r2SCAN+rVV10 shifted to the HSE06 gap predicts that LaPuBr5 (space group P21/m) has a refractive index at 589 nm (at 23° from c) of 1.82, a refractive index at 589 nm (along b) of 1.98 and a refractive index at 589 nm (at 25° from a) of 2.03. DFT-r2SCAN predicts that Cs2ReF7 (space group C2/c, monoclinic) has a calculated least direct gap of 2.91 eV and a calculated band gap with spin-orbit coupling of 1.99 eV. r2SCAN+U predicts that K4Mg3MnF12 (space group Im-3m, cubic) has a mean Bader charge (K) of 0.89 e, a mean Bader charge (Mg) of 1.79 e, a mean Bader charge (Mn) of 1.64 e and a mean Bader charge (F) of -0.88 e. r2SCAN shifted to the HSE06 gap gives YVCo2Sb2 (space group Pmn21, orthorhombic) a refractive index at long wavelengths of 4.33, an electronic permittivity of 18.8, a refractive index at 589 nm of 5.90, a birefringence at long wavelengths of 0.180, a birefringence at 589 nm of 0.681 and an onset of direct absorption at 1 per μm of 1.43 eV. DFT-r2SCAN predicts that Nb4ZnGaC2 (space group P-6m2, hexagonal) has a nearest neighbours (Nb–C) of 2.17 Å, a nearest neighbours (Nb–Ga) of 2.83 Å and a nearest neighbours (Nb–Zn) of 2.85 Å. r2SCAN+rVV10 gives Hg4I (space group C2/m, monoclinic) a permittivity at 633 nm (ε1) of 9.9 and a permittivity at 633 nm (ε2) of 11. r2SCAN + SOC gives Cs2SrCaBi2 (space group P-4m2) a valence spin splitting of 5 meV, a valence spin splitting coefficient α of 0.14 eV Å and a conduction spin splitting of 0.00 meV. DFT-r2SCAN predicts that CrRh4Zn3 (space group P4/mmm, tetragonal) has a volume of 13.3 Å³ per atom.